Calculated properties

Formula & Symmetry & Case & Functional & Remark & Result \\
\hline
bare (0001) surface of β-Si3N4 & - & band of the C-H stretch of CH2 bonded to C and N (the 2nd highest in wavenumber of 3 such; 3 modes per cell) at the reacting site after the step Hf(NEtMe)4 → Hf(NEtMe)3* + NEtMe*, slab model with a cell area of 1.5 nm² & rev-vdW-DF2 & such values missed their lab check in r2SCAN+rVV10; the product may have lower forms & intensity-weighted ⟨ν̃_harm⟩ 2929 cm^-1 \\
alpha-quartz SiO2 & P3221, No. 154 & defect pair of a C atom occupying a Si lattice site and the H interstitial, charge -1, C1 symmetry, local vibrational mode: the highest of 6, mainly a stretch of C-H & HSE06 at r²SCAN's lattice & - & ω_harm 3032 cm^-1 \\
otherwise H-covered Si(001)-2×1 & - & band of the rock of SiH2 bonded to C and Cl (mixed with the antisymmetric Si-C stretch of C bonded to four Si; skeletal bend at Si bonded to C, Cl and two Si; one mode per cell) at the reacting site after the step SiH2Cl2(g) → SiH2Cl* + Cl* (at the two atoms of one dimer (bare Si and bare C)), 2.4 nm² cell & GGA-PBEsol & the product may have lower forms & harmonic vibrational wavenumber ν̃ 615 cm^-1 \\
4H-SiC & P63mc, No. 186 & B atom occupying a Si lattice site, 4H polytype, charge -1, C3v symmetry, local vibrational mode: the highest of 3, mostly of atoms other than the defect's B, in a phonon gap & HSE06 at r²SCAN's lattice & its lab check passed, but had no case like this & ω_harm 726 cm^-1 \\
gaseous IrO2I & - & name: iododioxoiridium & ωB97X-D3(BJ) & - & harmonic vibrational wavenumber (mode 1 of 6, in increasing order) 150 cm^-1; harmonic vibrational wavenumber (mode 2 of 6, in increasing order) 207 cm^-1; harmonic vibrational wavenumber (mode 3 of 6, in increasing order) 220 cm^-1; harmonic vibrational wavenumber (mode 4 of 6, in increasing order) 290 cm^-1; harmonic vibrational wavenumber (mode 5 of 6, in increasing order) 1045 cm^-1; harmonic vibrational wavenumber (mode 6 of 6, in increasing order) 1099 cm^-1 \\
hydroxylated m-HfO2(-111) surface (OH coverage: 2.3 nm⁻² terminal, 2.3 nm⁻² bridging) & - & band of the O-H stretch of OH bonded to two Hf (one mode per cell) at the reacting site after the step O-H* + HfBr4 → O-HfBr3* + HBr, slab model with a cell area of 1.3 nm² & r²SCAN+rVV10 & such values missed their lab check in r2SCAN+rVV10; the product may have lower forms & harmonic vibrational wavenumber ν̃ 3784 cm^-1; anharmonic frequency (Morse estimate) 3594 cm^-1; harmonic wavenumber with deuterium substituted for hydrogen 2754 cm^-1 \\
gaseous IF2 & - & name: iodine difluoride & ωB97X-D3(BJ) & - & harmonic vibrational wavenumber (mode 1 of 3, in increasing order) 110 cm^-1; harmonic vibrational wavenumber (mode 2 of 3, in increasing order) 558 cm^-1; harmonic vibrational wavenumber (mode 3 of 3, in increasing order) 567 cm^-1 \\
Ge(100)-(2×1), with one OH and one H on each dimer, and every OH on the same side of the row & - & band of the O-H stretch of OH bonded to Ge (3 modes per cell) at the reacting site before the step O-H* + MoO2Cl2 → O-MoO2Cl* + HCl, 1.3 nm² cell & rev-vdW-DF2 & - & intensity-weighted ⟨ν̃_harm⟩ 3622 cm^-1 \\
hexagonal BN & - & defect pair of a B-site vacancy and the H interstitial, at the measured lattice, charge -2, C1 symmetry, local vibrational mode: the only one, mainly a stretch of N-H & RPBE & the structure may be metastable in r2SCAN; rough, as the stretch pulls hard on its neighbours & ω_harm 2593 cm^-1 \\
AlN(10-10), with one NH2 on each top Al and one H on each top N & - & band of the symmetric N-H stretch of NH2 bonded to Al and Hf (one mode per cell) at the reacting site after the step N-H* + HfCl4 → N-HfCl3* + HCl, 0.9 nm² cell & HSE06-D3(BJ) & the product may have lower forms & harmonic vibrational wavenumber ν̃ 3455 cm^-1 \\
bare α-Al2O3(0001) slab & - & band of the Al-O stretch of O bonded to two Al and Hf (mixed with the skeletal bend at Al bonded to six O; one mode per cell) at the reacting site after the step HfCl4 → HfCl3* + Cl*, slab model with a cell area of 1.4 nm² & r²SCAN+rVV10 & such values missed their lab check in r2SCAN+rVV10; the product may have lower forms; less sure, as it couples to atoms that were held & harmonic vibrational wavenumber ν̃ 738 cm^-1 \\